DFT results

According to r²SCAN, CrFe2As6 (P2/m) has an electronic density of states at the Fermi level N(E_F) of 0.27 per eV per atom.
According to r2SCAN+U, BiU3O4 (P4/mmm, no. 123) has an electronic density of states at the Fermi level N(E_F) of 0.37 per eV per atom.
According to r²SCAN, YCr2Al20 (Fd-3m, no. 227) has an electronic density of states at the Fermi level N(E_F) of 0.42 per eV per atom.
According to r²SCAN, Y3Cu4Si2 (C2/m, no. 12) has an electronic density of states at the Fermi level N(E_F) of 0.38 per eV per atom.
At the r2SCAN+rVV10 level, BaCaF (P4/nmm, no. 129) shows an electronic density of states at the Fermi level N(E_F) of 0.27 per eV per atom.
According to r²SCAN, Ni3IrGe2 (Pmc21, no. 26) has an electronic density of states at the Fermi level N(E_F) of 0.30 per eV per atom.
According to r²SCAN, ZrNi6Ga6 (Immm, no. 71) has an electronic density of states at the Fermi level N(E_F) of 0.54 per eV per atom.
According to r²SCAN, La6RhAl2 (P-62m, no. 189) has an electronic density of states at the Fermi level N(E_F) of 1.19 per eV per atom.
At the r2SCAN+rVV10 level, rock-salt neptunium monotelluride shows an electronic density of states at the Fermi level N(E_F) of 0.80 per eV per atom.
At the r²SCAN level, Mn3Ir5 (Cmmm, no. 65) shows an electronic density of states at the Fermi level N(E_F) of 0.77 per eV per atom.
At the r²SCAN level, Zr2Ru3Al (P4/mmm, no. 123) shows an electronic density of states at the Fermi level N(E_F) of 0.29 per eV per atom.
According to r²SCAN, HfNb3Ru4 (Pmmm, no. 47) has an electronic density of states at the Fermi level N(E_F) of 0.98 per eV per atom.
At the r²SCAN level, Sc4Co3Ag (P4/mmm, no. 123) shows an electronic density of states at the Fermi level N(E_F) of 0.39 per eV per atom.
At the r²SCAN level, Ba2Pd4AuSn3 (P-4m2) shows an electronic density of states at the Fermi level N(E_F) of 0.55 per eV per atom.
According to r²SCAN, Hf2ZnC (R3m, no. 160) has an electronic density of states at the Fermi level N(E_F) of 0.68 per eV per atom.
According to r²SCAN, YPtCuAl2 (I4mm) has an electronic density of states at the Fermi level N(E_F) of 0.53 per eV per atom.
At the r²SCAN level, Fe2VGe (Fm-3m, no. 225) shows an electronic density of states at the Fermi level N(E_F) of 0.34 per eV per atom.
At the r²SCAN level, Sr2IrZn3Sn4 (P-4m2, no. 115) shows an electronic density of states at the Fermi level N(E_F) of 0.43 per eV per atom.
At the r²SCAN level, Y2Co3Sn5 (Cmc21, no. 36) shows an electronic density of states at the Fermi level N(E_F) of 0.55 per eV per atom.
At the r²SCAN level, Hf3CPN (P-3m1, no. 164) shows an electronic density of states at the Fermi level N(E_F) of 0.24 per eV per atom.
At the r2SCAN+U level, NaCu2MnCl6 (C2/c, no. 15) shows an electronic density of states at the Fermi level N(E_F) of 0.51 per eV per atom.
At the r²SCAN level, NiRuCuSi (F-43m, no. 216) shows an electronic density of states at the Fermi level N(E_F) of 0.44 per eV per atom.
At the r²SCAN level, TiRhPdAl (I-4m2, no. 119) shows an electronic density of states at the Fermi level N(E_F) of 0.30 per eV per atom.
At the r²SCAN level, Ba2PtZn3Sn4 (P-4m2) shows an electronic density of states at the Fermi level N(E_F) of 0.40 per eV per atom.